First-principles data

[r²SCAN+rVV10] BaIrF [R-3m] (remark: the magnetic order is undecided): largest atom-resolved magnetic moment = 0.39 μ_B, μ_0M_s = 0.07 T, magnitude of the spin polarisation of the Fermi-level density of states = 35 %, min(E_non-FM) − EFM = -4 meV per magnetic atom
[r²SCAN+rVV10] PaRbCl6 [R-3]: magnetization M = 0.0 μ_B/atom